r²SCAN molecular dynamics run on β-Si3N4(0001) with 6.0 F and 6.0 NH per nm², recoil ejection of NH from the surface, kick 25° from the outward normal at a random open azimuth to the group NH as a whole, which has 2 N-Si bonds to the surface and whose N lies 1.32 Å below the highest atom, 1.50 nm² cell at 0 K, one trajectory after a recoil of 11.47 eV finished: restoring force on the NH group at t = 63.46 fs = 0.01 eV/Å
rev-vdW-DF2 on r²SCAN+rVV10 geometries run on porous OSG low-k dielectric (SiCOH) with Si:CH3 = 3:2 (represented by Si27C18O45H54), reaction Si-CH3 + HBr → Si-Br + CH4 of one molecule with one Si-CH3 bond, scission of a representative 1.84 Å bond, with 3 O and 1 C around the attacked silicon and 3 H and 1 Si around the leaving carbon, whose other bonds lie 110°, 111° and 112° from it (remark: barely checked against measurements; the glass is a bond-switching model; probably about 0.2 eV too low, to judge by coupled cluster on molecules) finished: transition-state energy relative to the gas-phase molecule and pristine glass = 1.51 eV, ΔE‡ relative to the molecule's lowest minimum beside the bond = 1.90 eV